DFT-PBEsol gives the (110) surface of Mn2Fe2PdNi3 (P4/mmm) (thickness t = 5.6 Å) a surface energy of 2.24 J/m2.
HISS gives the (10-10) surface of BaRh2In (P63/mmc) (12.0 Å film) a calculated band gap of 0.00 eV.
DFT-r2SCAN gives Sb replacing Pt in a sheet of HfSnPtS6 (1 of 4 replaced) (remark: doubtful) a net spin moment of the cell of 0.500 μB and a largest spin moment on one atom of 0.076 μB.
SOGGA predicts that the (11-20) surface of CaNbB4 (P6/mmm) (thickness t = 7.7 Å) has a density of states within about 0.2 eV of the Fermi level of 0.407 states/eV per atom.
DFT-PBEsol gives CaMgCu (Pbcm) an energy of formation of -0.09 eV/atom.
r2SCAN+D3(BJ) predicts that a neutral Li vacancy in LiLuS2 (R-3m) (28-atom cell, from the pure elements) has a defect formation energy of 3.87 eV.
PBEsol+DMFT gives S replacing O (next to 2 Fe) in Ba3ZrFe2O9 (P-3m1) (11.1% S doping) a largest lasting moment of a d shell in the paramagnet of 3.927 μB and a largest instantaneous moment of a d shell of 4.067 μB.
DFT-HSE06 predicts that Sc8Si4TeSe3 (R-3m) (remark: doubtful: it includes the strain energy of another functional's geometry) has an energy of formation of -1.25 eV/atom.